First-principles data

| Compound | Symmetry | Case | Theory | Remark | Result |
|---|---|---|---|---|---|
| wurtzite gallium nitride | - | Ge_Ga–Mn_Ga center, charge 0, spin 5/2, about C1 symmetry, nucleus: Ge with 4 N at 1.83 to 1.89 Å, part of the defect, 3.21 Å from the atom with the most spin | DD-PBE0 on HSE06 geometries | - | quadrupole coupling eQVzz/h of ⁷³Ge 16.7 MHz; net spin on the atom (in its Voronoi cell) 0.012 electrons |
| bare amorphous HfO2 | - | surface O atom (bonded to H and 2 Hf; donating an H bond to O; 0.2 Å above the adsorbate-free surface's top heavy atom) beside reacted EtOH (split into C2H5O (on Hf) and H (on O)), coverage 0.84 per nm² | HSE06 ΔSCF on r2SCAN+rVV10 geometries | its lab check passed, but had no case like this; one small patch, and a learned potential made the glass; other products may be lower | core-level O 1s binding energy (from the vacuum level of the adsorbate-free surface, calibrated to one measured line) 536.98 eV; core-level O 1s binding-energy shift (relative to the substrate's own line) 1.36 eV |
| SiO₂ film on (11̄00)-oriented 4H-SiC | - | C atom (bonded to 1 C at 1.29 Å and 2 Si at 1.84 to 1.86 Å; bonded to the added C; 0.7 Å into the amorphous SiO2 from the interface) at interstitial C (charge +2; 1.6 Å into the amorphous SiO2 from the interface) in a stack | HSE06 ΔSCF | atoms' shifts narrowly missed their lab check; one small model of the interface; includes a wider rearrangement of the stack; atoms move off their sites; includes this model's interface dipole | core-level C 1s binding-energy shift (relative to the mean line inside the 4H-SiC without the defect) 1.57 eV |
| alpha-quartz silica | P3₂21, trigonal | Vac_O–Vac_Si center, in its lowest form at each charge | HSE06 | the supercell may bias an open shell's anisotropy; depends on the cell's size; a charge isn't stable at this strain; not checked against measurements | change in formation energy at -2% biaxial strain in the (001) plane (charge -1, Fermi level at the valence band top) 72 meV |
| an adlayer of CH3C on Al/Ru-terminated RuAl(110) | - | 1.01 nm² cell | r2SCAN+rVV10//rev-vdW-DF2 | not checked against measurements; the slab's lower magnetic state isn't used | mean formation energy per adsorbate (8.9 per nm², against CH4(g) and H2(g)) 1.72 eV; mean formation energy per adsorbate (9.9 per nm², against CH4(g) and H2(g)) 1.96 eV |
| SiH3SiH2SiH2 adsorbed on Si-terminated IrSi(011) (axes b < a < c) precovered with 7.6 Si per nm² | - | 1.57 nm² cell | optB88-vdW//rev-vdW-DF2 | the same calculation in rev-vdW-DF2 missed its lab check on clean surfaces; an adsorbate has partly split; an adsorbed state may be short-lived | change in adsorption energy from the clean surface (positive if weaker) 1.03 eV |
| diamond cubic silicon | Fd3̄m, cubic | defect pair of substitutional Au and the vanadium interstitial, charge +2, spin 1, about C2v symmetry | DD-PBE0 on HSE06 geometries | - | net spin on all the Au atoms -0.08 electrons; net spin on all the Si atoms 0.26 electrons; net spin on all the V atoms 1.82 electrons |
| w-aluminum nitride | - | Y_Al–Y_Al center, charge -1, spin 1/2, about Cs symmetry, nucleus: Y with 5 N at 2.15 to 3.03 Å, part of the defect and with the most spin, mean of 2 alike | DD-PBE0 on HSE06 geometries | - | net spin on the atom (in its Voronoi cell) 0.238 electrons |
| an extra Ar atom in amorphous WSi2 | - | mean over cells, without zero-point energy | PBEsol on rescaled r2SCAN geometries | not checked against measurements; a site's energy may be too low, if the glass itself settled; a cell of the glass isn't fully settled; a most stable site has a host atom moved to another place, and a lower one may have been missed; a learned potential made the glass | solution energy at the most stable site (per atom, from Ar gas) 4.21 eV |
| the gas-phase dissociative electron attachment e⁻ + AsMe2(NEtMe) → AsMe2⁻ + NEtMe | - | - | CCSD(T)//ωB97X-D3(BJ) | not checked against measurements | thermochemical threshold energy at 0 K 1.77 eV |
| bare Mo(110) surface | - | Cl atom (bonded to 3 Mo of the surface; one of 2 alike) of reacted TaCl5 (split into Cl3Ta (on Mo) and 2 × Cl (on Mo)), coverage 0.89 per nm² | PBEsol ΔSCF on r2SCAN+rVV10 geometries | not checked against measurements; other products may be lower | core-level Cl 2p3/2 binding-energy shift (relative to Cl bonded to Ta in gaseous TaCl5, a mean over 5 such atoms, after adding the adsorbate-free surface's work function) -1.72 eV |
| shorted capacitor of wurtzite Al0.67Sc0.33N (0001) on Ti-ended TiN(111) and under W(110) | - | 8 cation planes thick, ordered alloy with zigzag chains of the rarer cation, rock-salt TiN and bcc W strained to fit the film, abrupt single-domain model, polarized away from the top interface | LDA on r2SCAN+rVV10 geometries | the same calculation in HSE06 missed its lab check; the bottom electrode is strained by up to 5.6% | electron barrier (interface that the polarization points away from) 0.78 eV; electron barrier (interface that the polarization points toward) 1.46 eV; hole barrier (interface that the polarization points away from) 2.08 eV; hole barrier (interface that the polarization points toward) 1.40 eV |
| Si0.5Ge0.5(100)-(2×1), with one H on each dimer atom, then modified (added O: 6.5 per nm²) | - | recoil ejection of SiHO2 from the surface, kick along the outward normal to the group SiHO2 as a whole with ligands that it shared with its neighbours, which has 1 Si-O, 1 O-Ge and 1 O-Si bonds to the surface and whose Si lies 1.21 Å below the highest atom, 1.22 nm² cell at 0 K, one trajectory after a recoil of 16.16 eV | r2SCAN molecular dynamics | - | magnetic moment within the SiHO2's atomic spheres (at 85.15 fs) 0.33 μB; magnetic moment within the SiHO2's atomic spheres (at 104.65 fs) 0.46 μB |
| Al₀.₆₇Sc₀.₃₃N in the layered hexagonal phase constrained to stay flat, with As replacing 2.08% of the anions | - | stress-free, one quasi-random Al32Sc16N47As cell | r2SCAN+rVV10 | not checked against measurements | energy relative to the wurtzite phase 126.6 meV per formula unit |
| (V_N + F) near the interface of GaN(0001) with overlying Al₂SiO₅ | - | 0.8 Å into the GaN from interface 2, the N face, (000-1), of GaN against Al2SiO5 | HSE06 | one site in one model; includes a wider rearrangement of the stack; its depth differs with its charge; not checked against measurements | binding energy (positive if bound) relative to a free F atom (charge 0 before and after) 5.57 eV; binding energy (positive if bound) relative to a free F atom (Fermi level at the CBM of GaN) 5.30 eV |
| amorphous Ga-Zn oxide (Ga:Zn = 5:1) | - | O atom (bonded to 3 Ga; 3.62 Å from the defect) at interstitial H (charge -1; as a hydroxyl; nearest metals Ga at 2.5 Å, Ga at 2.5 Å, Ga at 2.5 Å, Zn at 2.6 Å and Ga at 3.2 Å) | LAK on r2SCAN geometries | such values missed their lab check; a learned potential made the glass; metals trap two of the electrons | quadrupole coupling C_Q of ¹⁷O 5.88 MHz |